DFT results

We ran LAK ΔSCF on r²SCAN geometries on an O atom (bonded to 2 Si at 1.61 to 1.62 Å with an angle of 146°; 2.5 Å from the defect's centre; 3.5 Å into the amorphous SiO2 from the electrode's outer plane) at F on O's site (2.4 Å into the amorphous SiO2 from the electrode's outer plane) in a stack of Ru(0001)/a-SiO2/Ru(0001) stack with 1.1 extra O atoms per nm² (remark: atoms' shifts narrowly missed their lab check; one small model of the interface) and found that its O 1s binding energy shift with respect to the same atom without the defect is 0.69 eV.
When thermal ALD of WSi2 on the Si-terminated (112) face of WSi2 in its tetragonal structure (WOF4 pulse then SiH3CH3 pulse) (doses: 10 Pa for 2 s then 100 Pa for 10 s, with 5 s purges) is calculated with a mean-field microkinetic model on r²SCAN+rVV10//rev-vdW-DF2 (worse than guessing on published processes) (remark: this model missed its lab check; some by-products' volatility is assumed; saturation is unsure, as dense layers rebuild the surface; no growth of WSi2, with solid SiO2 favoured; that may be false, as this functional puts deposition too far uphill), the net number of Si atoms deposited per unit area per cycle at 100 °C is 0.00 atoms/nm², the net number of W atoms deposited per unit area per cycle at 100 °C is 0.00 atoms/nm², the net number of Si atoms deposited per unit area per cycle at 400 °C is 0.00 atoms/nm² and the net number of W atoms deposited per unit area per cycle at 400 °C is 0.00 atoms/nm².
We ran PBEsol + SOC + Landauer transport on the Σ3 (11-1)/(-1-15)[1-10] asymmetric tilt grain boundary in rock-salt HfN (remark: the same calculation in r2SCAN missed its lab check on pure metals' clean boundaries) and found that its areal resistance is 1.75 fΩ m², its 1 − T̄ for electrons incident from the (11-1) grain (T̄ = mean transmission probability) is 67.7 %, its 1 − T̄ for electrons incident from the (-1-15) grain (T̄ = mean transmission probability) is 64.7 % and its Landauer conductance per unit cross-sectional area is 0.3774 ×10¹⁵ S/m².
We ran r2SCAN on a Ga atom (bonded to 4 O; 3.60 Å from the defect) at an O vacancy holding two H (charge +2; as one H on metal and a hydroxyl; the missing O was bonded to 2 In and 1 Ga; nearest metals Ga at 1.9 Å, In at 2.3 Å, In at 2.3 Å, Ga at 3.6 Å and In at 3.7 Å) in In-Ga-O in the amorphous phase (In:Ga at. ratio 1:1) (remark: such values missed their lab check; a learned potential made the glass) and found that its quadrupole interaction constant C_Q of the ⁷¹Ga nucleus is 7.1 MHz and its electric field gradient asymmetry parameter is 0.38.
We ran r²SCAN-D4//PBE0-D3(BJ) on the gas-phase reaction Ge(CH2Ph)Cl3 → GeCl3 + CH2Ph and found that its bond dissociation enthalpy at 298 K is 244.4 kJ mol⁻¹.
We ran one-shot HSE06 on r²SCAN+rVV10 orbitals and geometries on a free-standing (112) film of 8 cation layers cut from tetragonal (P42/nmc) Hf0.5Zr0.5O2 (indexed on a 3.6 × 3.6 × 5.2 Å cell, Hf and Zr in alternate planes, with 1 × (O replaced by NH) on each face per 37 Å² cell) (remark: this method missed its lab check; it may have no barrier to the lower form; sensitive to the arrangement of H; only metastable; the k-mesh can miss a band edge) and found that its ionisation potential from the bulk valence band maximum at the higher-vacuum-level face is 7.94 eV and its bulk-referenced ionization potential on the side with the lower vacuum level is 7.25 eV.
We ran PBEsol on monoclinic (P21/c) HfO2 with Sr on 3.12% of the cation sites and compensating vacancies on 1.56% of the O sites (clamped to the polar phase's (001) plane at +1% biaxial strain, in its own lowest orientation, one quasi-random Hf31SrO63 cell) (remark: not checked against measurements) and found that its shortest pseudocubic lattice parameter is 5.073 Å, its intermediate-length cell edge in the pseudocubic setting is 5.237 Å and its longest edge of the pseudocubic cell is 5.292 Å.
When Ga-doped layered hexagonal Al0.67Sc0.33N (8.33% of cation sites, layers held flat) (+3% biaxial strain relative to the wurtzite phase's (0001) plane, one Al28Sc16Ga4N48 SQS cell) is calculated with r²SCAN+rVV10, the effective coordination number of Al is 4.2, the average bond length of Al is 1.936 Å, the effective coordination number of Sc is 4.7, the average bond length of Sc is 2.089 Å, the effective coordination number of Ga is 4.0 and the average bond length of Ga is 1.963 Å.
We ran r²SCAN+rVV10 on a freestanding (100)-oriented tetragonal ZrO2 (P42/nmc) thin film with a thickness of 8 cation layers (both surfaces with 2 × (2 F in place of one O) per 37 Å² cell each, indexed to a 3.6 Å × 3.6 Å × 5.2 Å cell) (remark: not checked against measurements) and found that its surface stress component parallel to the 5.20 Å lattice vector (positive = tensile) is -0.41 N/m, its τ⊥ (surface stress normal to the 5.20 Å cell edge, tension positive) is 0.38 N/m and its absolute shear surface stress along the 5.20 Å lattice vector is 0.01 N/m.
We ran r2SCAN on the point defect Re_Si in c-Si (total magnetic moment 2 μB for q = +1 and 1 μB for q = 0) (remark: one charge would lose its carrier to a band) and found that its generalized coordinate change ΔQ, charge states +1/0 is 0.56 amu^½ Å and its ΔR_max between charge states +1 and 0 is 0.03 Å.
We ran scalar-relativistic r²SCAN on an isolated pair of neutral Fe and La atoms (lowest electronic state found) and found that its energy of the HOMO with the atoms 1.3 Å apart is -2.66 eV, its energy of the HOMO with the atoms 1.4 Å apart is -2.69 eV, its energy of the HOMO with the atoms 1.5 Å apart is -2.76 eV, its energy of the HOMO with the atoms 1.6 Å apart is -2.88 eV, its energy of the HOMO with the atoms 1.8 Å apart is -2.87 eV and its energy of the HOMO with the atoms 2 Å apart is -3.42 eV.
We ran rev-vdW-DF2//PBE0-D3(BJ) on the gas-phase reaction cyclo[C(CH3)CH2CH2CHCHCH] → cyclo[C(CH3)CH2CHCHCHCH] + H and found that its ΔH_rxn at 298 K is 301.1 kJ mol⁻¹.